{"compound": "trigonal Al₅InN₆", "space_group": "#157", "system": "(101̄0) facet, 14.4-Å-thick slab", "method": "DFT-r2SCAN", "remark": "doubtful: it includes the strain energy of another functional's geometry", "surface energy [J/m2]": 2.30}
{"compound": "CoNiCuSn", "space_group": "P21/m", "system": "(010) surface, 4.3 Å film", "method": "DFT-PBE", "surface energy [J/m2]": 1.10}
{"compound": "tetragonal Ti₂Mo₂CN", "space_group": "#119", "system": "(100) facet, 6.3-Å-thick slab", "method": "r²SCAN+rVV10", "remark": "doubtful: it includes the strain energy of another functional's geometry", "surface energy [J/m2]": 2.29}
{"compound": "rhombohedral Cr₂Te₃", "space_group": "#148", "system": "(112̄0) facet, 13.5-Å-thick slab", "method": "DFT-PBEsol", "surface energy [J/m2]": 0.68}
{"compound": "hexagonal Tl₃Br₂I", "space_group": "#187", "system": "(112̄0) facet, 6.8-Å-thick slab", "method": "PET-MAD-S 1.6 (machine-learned potential)", "surface energy [J/m2]": 0.16}
{"compound": "GaAlP2", "space_group": "R3m", "system": "(11-20) surface, 11.6 Å film", "method": "MS2", "remark": "doubtful: it includes the strain energy of another functional's geometry", "surface energy [J/m2]": 0.98}
{"compound": "monoclinic Nb₂WMo₂", "space_group": "#12", "system": "(100) facet, 19.5-Å-thick slab", "method": "DFT-PBEsol", "surface energy [J/m2]": 2.95}
{"compound": "TiPtSi2", "space_group": "Pmn21", "system": "(010) surface, 5.5 Å film", "method": "DFT-PBE", "remark": "doubtful: it includes the strain energy of another functional's geometry", "surface energy [J/m2]": 1.62}
{"compound": "orthorhombic KCuS₂", "space_group": "#63", "system": "(100) facet, 10.8-Å-thick slab", "method": "DFT-PBEsol", "surface energy [J/m2]": 0.20}
{"compound": "tetragonal TaSiAs", "space_group": "#129", "system": "(100) facet, 5.2-Å-thick slab", "method": "PET-OMAD-S (machine-learned potential)", "surface energy [J/m2]": 2.13}
{"compound": "tetragonal ordered InP₀.₆Sb₀.₄", "space_group": "#119", "system": "(100) facet, 8.7-Å-thick slab", "method": "DFT-r2SCAN", "remark": "doubtful: it includes the strain energy of another functional's geometry", "surface energy [J/m2]": 0.53}
{"compound": "trigonal HfWN₂", "space_group": "#164", "system": "(101̄0) facet, 10.1-Å-thick slab", "method": "SevenNet-0 (machine-learned potential)", "surface energy [J/m2]": 0.21}
{"compound": "rock salt PbSe", "space_group": "#225", "system": "(110) facet, 11.0-Å-thick slab", "method": "WC", "remark": "doubtful: it includes the strain energy of another functional's geometry", "surface energy [J/m2]": 0.51}
{"compound": "orthorhombic ordered Mg₀.₅Zn₀.₅O", "space_group": "#26", "system": "(010) facet, 16.8-Å-thick slab", "method": "optB86b-vdW", "remark": "doubtful: it includes the strain energy of another functional's geometry", "surface energy [J/m2]": 1.50}
{"compound": "orthorhombic FeNiB₂", "space_group": "#38", "system": "(010) facet, 8.6-Å-thick slab", "method": "CHGNet 0.3.0 (machine-learned potential)", "surface energy [J/m2]": 1.54}
{"compound": "antifluorite K₂PtBr₆", "system": "(111) facet, 17.3-Å-thick slab", "method": "DFT-r2SCAN", "surface energy [J/m2]": 0.08}
{"compound": "rhombohedral VTaC₂", "space_group": "#166", "system": "(112̄0) facet, 6.2-Å-thick slab", "method": "PET-MAD-S 1.6 (machine-learned potential)", "surface energy [J/m2]": 3.47}
{"compound": "beta-Si₃N₄", "space_group": "#176", "system": "(0001) facet, 7.3-Å-thick slab", "method": "r²SCAN+D3(BJ)", "remark": "doubtful: it includes the strain energy of another functional's geometry", "surface energy [J/m2]": 3.24, "measured": "Si3N4 (phase not stated): mean surface energy 1.8 J/m² (powder, clean, not oxidised)"}
{"compound": "FeB-type HfSi", "space_group": "Pnma", "system": "(100) surface, 6.9 Å film", "method": "DFT-r2SCAN", "remark": "doubtful: it includes the strain energy of another functional's geometry", "surface energy [J/m2]": 2.53}
{"compound": "cubic NiSi₂", "space_group": "#225", "system": "(111) facet, 9.3-Å-thick slab", "method": "DFT (LDA)", "remark": "doubtful: it includes the strain energy of another functional's geometry", "surface energy [J/m2]": 1.39}
{"compound": "HfTiC2", "space_group": "R-3m", "system": "(10-10) surface, 4.6 Å film", "method": "DFT-PBEsol", "surface energy [J/m2]": 4.31}
{"compound": "hexagonal PtAu", "space_group": "#187", "system": "(112̄0) facet, 7.0-Å-thick slab", "method": "EAM (force field)", "surface energy [J/m2]": 0.81}
{"compound": "hcp Cd", "system": "(0001) facet, 13.2-Å-thick slab", "method": "PBEsol+D3(BJ)", "remark": "doubtful: it includes the strain energy of another functional's geometry", "surface energy [J/m2]": 0.70, "measured": "Cd (phase not stated): mean surface energy 0.67 J/m² (573 K)"}
{"compound": "W", "space_group": "Im-3m", "system": "(111) surface, 10.1 Å film", "method": "MEAM (force field)", "surface energy [J/m2]": 4.01, "measured": "W (Im-3m): mean surface energy 2.8 J/m² (solid-vapor surface)"}